Computed values

Ca on Ga's site next to Li on Ga's site in wurtzite GaN (P63mc) (charge -2, spin 1/2, about Cs symmetry, nucleus: Ga with 4 N at 1.94 to 1.96 Å, 3.35 Å from the atom with the most spin) was studied in r2SCAN on HSE06 geometries, where its nuclear quadrupole coupling constant (NQCC) of gallium-69 equals 4.92 MHz and its net unpaired spin inside the atomic Voronoi polyhedron equals -0.002 electrons.
Within HSE, a complex of aluminum at the gallium position and lithium at the gallium position in β-Ga2O3 (charge -1, spin 1/2, on the Ga site with 4 O at a mean 1.84 Å and the Ga site with 6 O at a mean 2.00 Å, about C1 symmetry, nucleus: Ga with 6 O at 1.92 to 2.09 Å, 2.01 Å from the atom with the most spin) is found to have a nuclear quadrupole coupling constant (NQCC) of gallium-69 of 12.7 MHz, an asymmetry parameter η of 0.31, a net unpaired spin inside the atomic Voronoi polyhedron of -0.007 electrons, a l = 0 projected spin population in the atom's PAW sphere of -0.004 electrons and a p-projected spin magnetization within the atom's PAW sphere of -0.007 electrons.
Os on Ga's site in InGaZnO4 (P2/m) (Ga and Zn ordered in rows, charge 0, spin 3/2, about Cs symmetry, nucleus: Ga with 5 O at 1.84 to 2.24 Å, 3.44 Å from the atom with the most spin, mean of 2 alike) was studied in HSE, where its nuclear quadrupole coupling constant (NQCC) of gallium-69 equals 16.6 MHz, its asymmetry parameter η equals 0.44, its net unpaired spin inside the atomic Voronoi polyhedron equals 0.014 electrons, its l = 0 projected spin population in the atom's PAW sphere equals 0.008 electrons, its p-projected spin magnetization within the atom's PAW sphere equals 0.009 electrons and its d-projected spin magnetization within the atom's PAW sphere equals 0.003 electrons.
Within DD-PBE0 on HSE06 geometries, Al on Ti's site next to Ga on Ti's site in rutile TiO2 (P42/mnm) (charge -1, spin 1/2, about C1 symmetry, nucleus: Ga with 6 O at 1.94 to 2.06 Å, part of the defect, 2.06 Å from the atom with the most spin) (remark: this charge is never the stable one) is found to have a nuclear quadrupole coupling constant (NQCC) of gallium-69 of -9.17 MHz and a net unpaired spin inside the atomic Voronoi polyhedron of -0.006 electrons.
A complex of fluorine at the oxygen position and gallium at the aluminum position in alpha-Al2O3 (R-3c, No. 167) (charge 0, spin 1/2, about C1 symmetry, nucleus: Ga with 5 O at 1.93 to 2.25 Å, part of the defect and with the most spin) was studied in HSE (remark: this charge is never the stable one), where its nuclear quadrupole coupling constant (NQCC) of gallium-69 equals 16.6 MHz, its asymmetry parameter η equals 0.22, its net unpaired spin inside the atomic Voronoi polyhedron equals 0.478 electrons, its l = 0 projected spin population in the atom's PAW sphere equals 0.358 electrons, its p-projected spin magnetization within the atom's PAW sphere equals 0.089 electrons and its d-projected spin magnetization within the atom's PAW sphere equals 0.002 electrons.